With hybrid DFT (HSE06), we obtain for ordered Al0.5Ga0.5PTe2Se2 (space group P1) (-0.5% uniaxial strain along [100]) a calculated energy gap of 1.5 eV.
Calculations on C16H8F6O6S2 (space group P-1) (at 0.5 GPa) with r2SCAN+D3(BJ) yield a calculated energy gap of 2.0 eV.
With DFT (r2SCAN), we obtain for FeMnO3 (space group P2_1/m) (at 8 GPa) (remark: doubtful: the gap is so narrow that the bands may be crossed or inverted) a calculated energy gap of 0.1 eV.
With DFT (r2SCAN), we obtain for BaAl2ZrO6 (space group P2_1/c) (+2.4% biaxial strain in the (001) plane, other dimensions held) a calculated energy gap of 4.6 eV.
With HSE06+D3, we obtain for BTe3O3F15 (space group P6_3/m) (+3% biaxial strain in the (0001) plane, other dimensions held) a calculated energy gap of 6.5 eV.
Calculations on Ti2Nb5 (space group C2/m) with hybrid DFT (HSE06) yield a calculated energy gap of 0.0 eV.
Calculations on Pb3TaTi2O9 (space group P-3m1) with SCAN yield a calculated energy gap of 0.0 eV.
Calculations on Li2CrBr4 (space group C2/m) (+1.6% biaxial strain in the (010) plane, other dimensions held) with PBEsol+DMFT yield a calculated energy gap of 1.7 eV.